DFT results

formula & space group & case & functional & remark & result \\
\hline
SiS2 & P21/c, monoclinic & Sb substitutional on Si (SbSi), 1 of 12 replaced & r2SCAN+D4 & - & net spin moment of the cell 1 μB; largest spin moment on one atom 0.201 μB \\
monoclinic TbHO2 & - & (010) slab, 3.6 Å thin film & DFT-PBEsol & doubtful: the gap is so narrow that the bands may be crossed or inverted & calculated band gap 0.11 eV \\
Ce2Cu2In intermetallic & P4/mbm, tetragonal & - & PET-OMat-S (machine-learned potential) & - & volume 22.6 Å³/atom \\
La6AgAu3 & Amm2 & - & DFT-PBEsol & - & longitudinal speed of sound in a polycrystal 2.856 km/s; transverse speed of sound in a polycrystal 1.484 km/s; elastic Debye temperature 164.9 K \\